With r2SCAN+D3(BJ), we obtain for neutral O_i in TaSn3SSe7 (space group Pm) (24-site supercell, all Δμ = 0 relative to the elemental phases) a ΔEf of -1.20 eV. Calculations on neutral B_Ga in YRu2Ga2B (space group P4/mmm) (24-site supercell, all Δμ = 0 relative to the elemental phases) with optB88-vdW (remark: doubtful: it includes the strain energy of another functional's geometry) yield a ΔEf of 0.86 eV.